{"formula": "Fe4PtNi5", "sg": "P2/m", "xc": "EAM (force field)", "Hill-averaged shear modulus GH [GPa]": 56.29, "VRH-averaged elastic modulus E [GPa]": 151.0, "Poisson's ratio (Hill)": 0.341, "polycrystalline P-wave velocity [km/s]": 4.731, "aggregate shear-wave velocity VS [km/s]": 2.322, "Debye temperature from elastic wave velocities [K]": 345.7}